| compound | system | theory | remark | result |
|---|---|---|---|---|
| amorphous SiO2 (densified) | reaction Si-O + HCl → Si-Cl + H-O of one molecule with one Si-O bond, local geometry of one site selected for a low transition state: Si–O 1.65 Å, Si–O–Si 116°, 4 O nearest neighbours at the attacked Si, 2 Si at the leaving O | transition-state theory on r2SCAN+rVV10 | not checked against measurements; the glass is a bond-switching model; may be several orders of magnitude too high; rough, as the saddle's unstable mode wasn't resolved; no tunnelling or back reaction | log10 of the rate constant in s⁻¹ (once the molecule is beside the bond, 25 °C) -9.0; log10 of the rate per bond in s⁻¹ (in equilibrium with the gas at 1 bar, 25 °C) -9.4 |
| amorphous Zn2SiO4 | reaction Si-O + NH3 → Si-NH2 + H-O of one molecule with one Si-O bond, at one 1.64 Å bond picked as typical, with the attacked Si bonded to 4 O, and the leaving O to 1 Si and 2 Zn at angles of 121° and 125° to the bond | transition-state theory on r2SCAN+rVV10 | not checked against measurements; a learned potential made the glass; other bonds change too; may be several orders of magnitude too high; the search is unsure in glasses with a metal; the highest of 2 saddles; includes the molecule's move from another atom, where it may react more easily; rough, as the saddle's unstable mode wasn't resolved; a higher saddle may lie on the way; no tunnelling or back reaction | log10 of the rate constant in s⁻¹ (once the molecule is beside the bond, 25 °C) -8.5 |
| outward N diffusion at the Si-terminated (112) surface of tetragonal WSi2 | N coverage 9.7 atoms/nm² (8 per cell), most weakly bound atom moving from its most stable subsurface site (depth ≤ 2.15 Å) to its most stable surface site, the rest staying adsorbed | r2SCAN+rVV10 + harmonic transition-state theory on rescaled rev-vdW-DF2 geometries and vibrations | not checked against measurements; the layer reconstructs the surface, and other reconstructions may be lower; the highest saddle may be that of a move along the surface | log10 of the rate constant in s⁻¹ (200 °C) 1.7; log10 of the rate constant in s⁻¹ (300 °C) 3.7; log10 of the rate constant in s⁻¹ (400 °C) 5.2 |
| B in-diffusion at Rh(211) (stepped surface) | θ_B = 1.4 atoms/nm², lowest surface minimum → lowest subsurface minimum ≤ 2.15 Å deep | RPBE + harmonic transition-state theory on rescaled rev-vdW-DF2 geometries and vibrations | not checked against measurements | log10 of the rate constant in s⁻¹ (200 °C) 2.3; log10 of the rate constant in s⁻¹ (300 °C) 4.2; log10 of the rate constant in s⁻¹ (400 °C) 5.5 |
| amorphous SiOₓ with x = 1.75 (modelled as Si40O70) | reaction Si-O + HBr → Si-Br + H-O of one molecule with one Si-O bond, at one 1.63 Å bond picked as typical, with the attacked Si bonded to 4 O, and the leaving O to 2 Si at an angle of 137° to the bond | transition-state theory on r2SCAN+rVV10 | not checked against measurements; the glass is a bond-switching model; may be several orders of magnitude too high; rough, as the saddle's unstable mode wasn't resolved; no tunnelling or back reaction | log10 of the rate constant in s⁻¹ (once the molecule is beside the bond, 25 °C) -17.2; log10 of the rate per bond in s⁻¹ (in equilibrium with the gas at 1 bar, 25 °C) -22.6 |
| gas-phase reaction Al(N(CH3)2)2(CH3) → AlH(N(CH3)2)(CH3) + CH3NCH2 | - | transition-state theory on ωB97M-V//PBE0-D3(BJ) with Lindemann falloff | this method missed its lab check on main-group rates | log10 of the rate constant in s⁻¹ (300 °C, in 100 Pa of N2) -2.9 |
| amorphous phase of ZnSnO3 | reaction Sn-O + H2 → Sn-H + H-O of one molecule with one Sn-O bond, one typical bond, r(Sn–O) = 2 Å, CN(attacked Sn) = 5 O, CN(leaving O) = 2 Sn + 1 Zn, θ at O = 126°, 132° relative to the bond | transition-state theory on r2SCAN+rVV10 | not checked against measurements; a learned potential made the glass; the search is unsure in glasses with a metal; reducing the cations instead may be far more favourable; the attacked bond doesn't fully break; no tunnelling or back reaction | log10 of the rate constant in s⁻¹ (once the molecule is beside the bond, 400 °C) 4.6; log10 of the rate per bond in s⁻¹ (in equilibrium with the gas at 1 bar, 400 °C) -4.8; log10 of the rate constant in s⁻¹ (once the molecule is beside the bond, 900 °C) 7.9; log10 of the rate per bond in s⁻¹ (in equilibrium with the gas at 1 bar, 900 °C) 0.1 |
| B diffusion toward the bulk at the Mo(100) surface | θ_B = 1.3 atoms/nm², lowest surface minimum → lowest subsurface minimum ≤ 2.15 Å deep | BEEF-vdW + harmonic transition-state theory on rescaled rev-vdW-DF2 geometries and vibrations | not checked against measurements; the saddle leads to a state with a displaced host atom | log10 of the rate constant in s⁻¹ (200 °C) -9.2; log10 of the rate constant in s⁻¹ (300 °C) -5.3; log10 of the rate constant in s⁻¹ (400 °C) -2.5 |
| outward diffusion of H at the Si-terminated TaSi2(10-12) surface | the most weakly bound atom of an adsorbed layer of 9.8 H atoms/nm² (10 per cell), with the others left on the surface, from its most stable site up to 2.15 Å deep to that on the surface, no tunneling | r2SCAN+rVV10 + harmonic transition-state theory on rescaled rev-vdW-DF2 geometries and vibrations | not checked against measurements; metastable, as a structure with another adatom moved lies lower | log10 of the rate constant in s⁻¹ (200 °C) 10.7; log10 of the rate constant in s⁻¹ (300 °C) 11.1; log10 of the rate constant in s⁻¹ (400 °C) 11.5 |
| amorphous phase of Na2Si2O5 | reaction Si-O + HF → Si-F + H-O of one molecule with one Si-O bond, single site picked for low TS energy, d(Si–O) = 1.57 Å, attacked Si coordination 4 O, leaving O coordination 1 Si + 3 Na, angles to the bond at that O = 94°, 99°, 127° | transition-state theory on r2SCAN+rVV10 | not checked against measurements; a learned potential made the glass; other bonds change too; the search is unsure in glasses with a metal; includes the molecule's move from another atom, where it may react more easily; rough, as the saddle's unstable mode wasn't resolved; the attacked bond doesn't fully break; a higher saddle may lie on the way; no tunnelling or back reaction | log10 of the rate constant in s⁻¹ (once the molecule is beside the bond, 400 °C) 12.0; log10 of the rate constant in s⁻¹ (once the molecule is beside the bond, 900 °C) 12.4 |
| migration of the P atom deeper into PtSi at its Si-terminated (011) surface | axes b < a < c, 1.3 P atoms/nm², from its most stable site on the surface to that up to 2.37 Å deep | r2SCAN+rVV10 + harmonic transition-state theory on rescaled rev-vdW-DF2 geometries and vibrations | not checked against measurements; the saddle leads to a state with a displaced host atom | log10 of the rate constant in s⁻¹ (200 °C) -20.9; log10 of the rate constant in s⁻¹ (300 °C) -15.1; log10 of the rate constant in s⁻¹ (400 °C) -11.0 |
| a-SiOₓ (x = 1.5, Si44O66 model) | reaction Si-O + HCl → Si-Cl + H-O of one molecule with one Si-O bond, one reaction site chosen for its low-lying saddle point, scissile bond 1.66 Å, target Si with a first shell of 2 O and 2 Si, leaving O shared by 2 Si at an angle of 145° | transition-state theory on r2SCAN+rVV10 | not checked against measurements; the glass is a bond-switching model; may be several orders of magnitude too high; rough, as the saddle's unstable mode wasn't resolved; no tunnelling or back reaction | log10 of the rate constant in s⁻¹ (once the molecule is beside the bond, 25 °C) 0.2; log10 of the rate per bond in s⁻¹ (in equilibrium with the gas at 1 bar, 25 °C) -0.4 |
| inward diffusive transport of Cl at the mixed Co–Si termination of CoSi2(110) | θ_Cl = 1.2 atoms/nm², lowest surface minimum → lowest subsurface minimum ≤ 2.15 Å deep | BEEF-vdW + harmonic transition-state theory on rescaled rev-vdW-DF2 geometries and vibrations | not checked against measurements; a lower route may have been missed; the saddle leads to a state with a displaced host atom | log10 of the rate constant in s⁻¹ (200 °C) -56.9; log10 of the rate constant in s⁻¹ (300 °C) -44.8; log10 of the rate constant in s⁻¹ (400 °C) -36.2 |
| inward diffusion of O at the Ru(10-11) surface | 1.5 O atoms/nm², from its most stable site on the surface to that up to 2.15 Å deep | r2SCAN+rVV10 + harmonic transition-state theory on rescaled rev-vdW-DF2 geometries and vibrations | the same calculation in rev-vdW-DF2 missed its lab check | log10 of the rate constant in s⁻¹ (200 °C) -21.4; log10 of the rate constant in s⁻¹ (300 °C) -15.4; log10 of the rate constant in s⁻¹ (400 °C) -11.2 |
| outdiffusion of atomic chlorine at the silicon/titanium-terminated Ti5Si3(0001) surface | initial state: most stable subsurface site down to 2.15 Å, final state: most stable surface site, 2.1 Cl atoms nm⁻² | RPBE + harmonic transition-state theory on rescaled rev-vdW-DF2 geometries and vibrations | not checked against measurements; run without spin, though it may be magnetic | log10 of the rate constant in s⁻¹ (200 °C) -3.1; log10 of the rate constant in s⁻¹ (300 °C) -0.3; log10 of the rate constant in s⁻¹ (400 °C) 1.6 |
| F diffusion toward the bulk at the Cu(110) surface | F at 1.8 atoms/nm², initial state the most stable surface site, final state the most stable site 2.15–4.3 Å beneath the surface | RPBE + harmonic transition-state theory on rescaled rev-vdW-DF2 geometries and vibrations | not checked against measurements; has an imaginary mode, so a lower structure may lie near; a whole plane shifted sideways, so it may depend on the slab's size; the saddle leads to a state with a displaced host atom | log10 of the rate constant in s⁻¹ (200 °C) -21.4; log10 of the rate constant in s⁻¹ (300 °C) -15.5; log10 of the rate constant in s⁻¹ (400 °C) -11.4 |